First-principles data

With r²SCAN, we obtain for SrLaCuGaO5 (No. 8) an elastic constant (C44) of 53.0 GPa, an elastic constant (C55) of 56.9 GPa, an elastic constant (C66) of 53.1 GPa, an elastic constant (C15) of -7.6 GPa, an elastic constant (C25) of 7.1 GPa and an elastic constant (C35) of -3.8 GPa.
Calculations on Ag2AuNpCl8 (P-1) with r2SCAN+U yield an energy above hull of 44 meV/atom and a density of 4.67 g/cm³.